## Co$_{5}$MoTi$_{6}$ (Immm, orthorhombic), point defect Hf$_{Ti}$ (8-fold site), substitution level 1/12
r2SCAN meta-GGA results
remark: doubtful: it includes the strain energy of another functional's geometry
substitution energy E$_{sub}$: 0.16 eV

## CdI2-type NiO$_{2}$, point defect P$_{O}$, substitution level 1/18
SOGGA results
remark: doubtful: it includes the strain energy of another functional's geometry
substitution energy E$_{sub}$: -1.92 eV

## SnNbTi$_{2}$ (P4/mmm, tetragonal), point defect Mo$_{Ti}$, substitution level 1/16
r2SCAN meta-GGA results
substitution energy E$_{sub}$: 0.51 eV

## Mg2GeO4 (Fd-3m), Be substituting for Mg, 1 in 8
mBEEF results
remark: doubtful: it includes the strain energy of another functional's geometry
substitution energy E$_{sub}$: 1.58 eV

## NiAs-type TiSe (P6$_{3}$/mmc, hexagonal), point defect Al$_{Ti}$, substitution level 1/18
PET-OMat-S (machine-learned potential) results
substitution energy E$_{sub}$: 2.08 eV

## V10Si6C (P-31m), W substituting for V (site 3 of 3), 1 in 20
vdW-DF2 results
remark: doubtful: it includes the strain energy of another functional's geometry
substitution energy E$_{sub}$: 0.60 eV

## CdPb$_{4}$Se$_{2}$Te$_{3}$ (Cm, monoclinic), point defect S$_{Se}$ (next to 3 Cd and 3 Pb), substitution level 1/6
HSE06 hybrid DFT results
remark: doubtful: it includes the strain energy of another functional's geometry
substitution energy E$_{sub}$: 0.24 eV

## ordered GaTe$_{0.25}$S$_{0.75}$ (Cm, monoclinic), point defect Se$_{S}$ (site 1 of 3), substitution level 1/12
PBEsol+D3(BJ) results
remark: doubtful: it includes the strain energy of another functional's geometry
substitution energy E$_{sub}$: 0.35 eV

## L12 Al$_{3}$Ti, point defect Nb$_{Ti}$, substitution level 1/8
r2SCAN+D3(BJ)-ATM results
substitution energy E$_{sub}$: 0.40 eV

## RuNa$_{4}$H$_{6}$ (R$\bar{3}$c, rhombohedral), point defect Fe$_{Ru}$, substitution level 1/4
r2SCAN meta-GGA results
substitution energy E$_{sub}$: 1.33 eV

## Nb$_{2}$TaN$_{3}$ (Imm2, orthorhombic), vanadium replacing niobium (site 2 of 2), substitution level 1/8
HSE06 hybrid DFT results
substitution energy E$_{sub}$: 0.34 eV

## Cr3Si-type SnMo$_{3}$, point defect Au$_{Mo}$, substitution level 1/24
AM05 results
remark: doubtful: it includes the strain energy of another functional's geometry
substitution energy E$_{sub}$: 1.74 eV